{"formula": "ScAgCr2O8", "sg": "I-4m2", "case": "V substituting for Cr (site 2 of 2), 1 in 6", "xc": "DFT-PBEsol", "net magnetic moment of the simulation cell (spin only) [Bohr magnetons]": 0.998, "largest atomic spin magnetic moment [Bohr magnetons]": 0.243}
{"formula": "Zn₅Hg₂S₆Te", "sg": "No. 160", "case": "point defect Bi_S (site 2 of 6), site fraction 1/18", "xc": "GAM", "remark": "doubtful: the moment doesn't fit the electron count, so bands are partly filled on this k-mesh", "net magnetic moment of the simulation cell (spin only) [Bohr magnetons]": 0.554, "largest atomic spin magnetic moment [Bohr magnetons]": 0.124}
{"formula": "tetragonal SrTiO3", "sg": "I4/mcm", "case": "Ir substituting for Ti, 1 in 8", "xc": "DFT-r2SCAN", "net magnetic moment of the simulation cell (spin only) [Bohr magnetons]": 1, "largest atomic spin magnetic moment [Bohr magnetons]": 0.507}
{"formula": "PbBi₂CdO₆", "sg": "No. 146", "case": "point defect P_O (site 1 of 2), site fraction 1/24", "xc": "DFT-r2SCAN", "net magnetic moment of the simulation cell (spin only) [Bohr magnetons]": 1, "largest atomic spin magnetic moment [Bohr magnetons]": 0.335}
{"formula": "Cu₂AgPS₄", "sg": "No. 31", "case": "point defect I_S (site 2 of 3), site fraction 1/16", "xc": "r²SCAN+D3(BJ)", "net magnetic moment of the simulation cell (spin only) [Bohr magnetons]": 1, "largest atomic spin magnetic moment [Bohr magnetons]": 0.218}
{"formula": "Pb₂SeTe", "sg": "No. 129", "case": "neutral point defect Vac_Te, cell size N_atoms = 32", "xc": "mTASK", "net magnetic moment of the simulation cell (spin only) [Bohr magnetons]": 0.001, "largest atomic spin magnetic moment [Bohr magnetons]": 0.011}
{"formula": "Bi2InS4I", "sg": "C2/m", "case": "Sb substituting for S (next to 1 Bi and 2 In), 1 in 24", "xc": "r²SCAN+rVV10", "net magnetic moment of the simulation cell (spin only) [Bohr magnetons]": 1, "largest atomic spin magnetic moment [Bohr magnetons]": 0.204}
{"formula": "magnetite (Fe3O4)", "sg": "Fd-3m", "case": "Pb substituting for Fe (4-fold site), 16.7% Pb", "xc": "DFT-HSE06", "net magnetic moment of the simulation cell (spin only) [Bohr magnetons]": 24, "largest atomic spin magnetic moment [Bohr magnetons]": 4.121}
{"formula": "MnPd9Ga2", "sg": "P4/mmm", "case": "neutral Pd vacancy (site 3 of 4), 48-atom cell", "xc": "DFT-PBEsol", "remark": "not the ground state; doubtful", "net magnetic moment of the simulation cell (spin only) [Bohr magnetons]": 15.77}
{"formula": "GaAlBAs3", "sg": "Cm", "case": "Sn substituting for As (site 1 of 3), 1 in 18", "xc": "HSE12s", "remark": "doubtful: a missing or small moment may come from starting with too little spin, or none", "net magnetic moment of the simulation cell (spin only) [Bohr magnetons]": 0.000, "largest atomic spin magnetic moment [Bohr magnetons]": 0.000}
{"formula": "monoclinic zinc tungstate", "case": "point defect Cu_W, site fraction 1/4", "xc": "r²SCAN+rVV10", "net magnetic moment of the simulation cell (spin only) [Bohr magnetons]": 3, "largest atomic spin magnetic moment [Bohr magnetons]": 0.938}
{"formula": "V₂SrO₅", "sg": "No. 59", "case": "point defect Fe_V, site fraction 1/8", "xc": "DFT-PBEsol", "remark": "doubtful: it relaxed to a cell whose proportions differ from the given one's by over 8%", "net magnetic moment of the simulation cell (spin only) [Bohr magnetons]": 3.132, "largest atomic spin magnetic moment [Bohr magnetons]": 3.340}
{"formula": "TaCoBa₂O₆", "sg": "No. 225", "case": "point defect Sn_Ta, site fraction 1/4", "xc": "DFT-HSE06", "net magnetic moment of the simulation cell (spin only) [Bohr magnetons]": 0.985, "largest atomic spin magnetic moment [Bohr magnetons]": 0.117}
{"formula": "In5GaP5As", "sg": "Pmm2", "case": "neutral P vacancy (site 1 of 5), 24-atom cell", "xc": "BLYP", "remark": "doubtful", "net magnetic moment of the simulation cell (spin only) [Bohr magnetons]": 0.417, "largest atomic spin magnetic moment [Bohr magnetons]": 0.085}
{"formula": "Mn₃Cs₂Te₄", "sg": "No. 72", "case": "neutral point defect Vac_Mn (site 2 of 2), cell size N_atoms = 36", "xc": "LC-ωPBE", "remark": "not the ground state", "net magnetic moment of the simulation cell (spin only) [Bohr magnetons]": 53, "largest atomic spin magnetic moment [Bohr magnetons]": 4.662}
{"formula": "wolframite-type nickel molybdate", "case": "point defect Nb_Mo, site fraction 1/4", "xc": "DFT-PBEsol", "net magnetic moment of the simulation cell (spin only) [Bohr magnetons]": 7, "largest atomic spin magnetic moment [Bohr magnetons]": 1.340}
{"formula": "MgCdZn6S8", "sg": "P-42m", "case": "neutral Zn vacancy (site 2 of 3), 32-atom cell", "xc": "DFT-r2SCAN", "remark": "doubtful: the moment doesn't fit the electron count, so bands are partly filled on this k-mesh", "net magnetic moment of the simulation cell (spin only) [Bohr magnetons]": 1.551, "largest atomic spin magnetic moment [Bohr magnetons]": 0.262}
{"formula": "Al₃GaAs₂P₂", "sg": "No. 6", "case": "neutral point defect Vac_As (next to 4 Al), cell size N_atoms = 32", "xc": "LAK", "net magnetic moment of the simulation cell (spin only) [Bohr magnetons]": 1, "largest atomic spin magnetic moment [Bohr magnetons]": 0.068}
{"formula": "chalcopyrite copper gallium telluride", "sg": "No. 122", "case": "point defect Mn_Cu, site fraction 1/8", "xc": "DFT (LDA)", "net magnetic moment of the simulation cell (spin only) [Bohr magnetons]": 4.075, "largest atomic spin magnetic moment [Bohr magnetons]": 4.348}
{"formula": "NbZnLaBaO₆", "sg": "No. 1", "case": "point defect F_O (site 3 of 6), site fraction 1/24", "xc": "r²SCAN+D3(BJ)", "net magnetic moment of the simulation cell (spin only) [Bohr magnetons]": 1, "largest atomic spin magnetic moment [Bohr magnetons]": 0.470}
{"formula": "beta-barium orthotitanate", "case": "point defect Gd_Ti, site fraction 1/4", "xc": "PBEsol+SOC", "net magnetic moment of the simulation cell (spin only) [Bohr magnetons]": 5.956, "largest atomic spin magnetic moment [Bohr magnetons]": 6.674, "maximum absolute site-resolved orbital moment m_orb [Bohr magnetons]": 0.013}
{"formula": "breyite (calcium metasilicate)", "sg": "No. 2", "case": "point defect Na_Ca (site 3 of 3), site fraction 1/6", "xc": "SOGGA", "net magnetic moment of the simulation cell (spin only) [Bohr magnetons]": 0.999, "largest atomic spin magnetic moment [Bohr magnetons]": 0.212}
{"formula": "Na₂K₃RbAs₂", "sg": "No. 156", "case": "neutral point defect Vac_Na (site 1 of 2), cell size N_atoms = 32", "xc": "DFT (LDA)", "net magnetic moment of the simulation cell (spin only) [Bohr magnetons]": 1, "largest atomic spin magnetic moment [Bohr magnetons]": 0.309}
{"formula": "InS (indium monosulfide)", "sg": "No. 58", "case": "point defect Fe_S, site fraction 1/16", "xc": "AM05", "net magnetic moment of the simulation cell (spin only) [Bohr magnetons]": 2, "largest atomic spin magnetic moment [Bohr magnetons]": 2.601}
{"formula": "CuAl₂O₄ (copper aluminate)", "sg": "No. 70", "case": "point defect Ge_Cu, site fraction 1/4", "xc": "HSEsol", "net magnetic moment of the simulation cell (spin only) [Bohr magnetons]": 1}
{"formula": "Ba₃SiO₅ (tribarium silicate)", "sg": "No. 140", "case": "point defect Sc_Ba (10-fold site), site fraction 1/12", "xc": "DFT-PBEsol", "net magnetic moment of the simulation cell (spin only) [Bohr magnetons]": 1, "largest atomic spin magnetic moment [Bohr magnetons]": 0.063}
{"formula": "FeLa₂NaO₆", "sg": "No. 148", "case": "point defect Mn_Fe, site fraction 1/4", "xc": "DFT-PBEsol", "net magnetic moment of the simulation cell (spin only) [Bohr magnetons]": 11, "largest atomic spin magnetic moment [Bohr magnetons]": 2.260}
{"formula": "BSF", "sg": "No. 38", "case": "point defect Cl_S, site fraction 1/8", "xc": "DFT (LDA)", "remark": "doubtful", "net magnetic moment of the simulation cell (spin only) [Bohr magnetons]": 0.494, "largest atomic spin magnetic moment [Bohr magnetons]": 0.142}
{"formula": "beta-magnesium orthosilicate", "case": "point defect Ni_Mg (site 2 of 3), site fraction 1/16", "xc": "AK13", "net magnetic moment of the simulation cell (spin only) [Bohr magnetons]": 1.998, "largest atomic spin magnetic moment [Bohr magnetons]": 1.663}
{"formula": "GaIn₂PSb₂", "sg": "No. 156", "case": "neutral point defect Ga_P, cell size N_atoms = 24", "xc": "DFT-r2SCAN", "remark": "doubtful: the moment doesn't fit the electron count, so bands are partly filled on this k-mesh", "net magnetic moment of the simulation cell (spin only) [Bohr magnetons]": 0.555, "largest atomic spin magnetic moment [Bohr magnetons]": 0.068}
{"formula": "n = 2 Ruddlesden–Popper Ti₂Sr₃O₇", "case": "point defect Bi_Ti, site fraction 1/8", "xc": "DFT-r2SCAN", "remark": "doubtful: the moment doesn't fit the electron count, so bands are partly filled on this k-mesh", "net magnetic moment of the simulation cell (spin only) [Bohr magnetons]": 0.778, "largest atomic spin magnetic moment [Bohr magnetons]": 0.146}
{"formula": "Pt₂CuCa₇O₁₂", "sg": "No. 5", "case": "point defect N_O (site 3 of 6), site fraction 1/24", "xc": "AK13", "remark": "doubtful: the moment doesn't fit the electron count, so bands are partly filled on this k-mesh", "net magnetic moment of the simulation cell (spin only) [Bohr magnetons]": 1.995, "largest atomic spin magnetic moment [Bohr magnetons]": 0.648}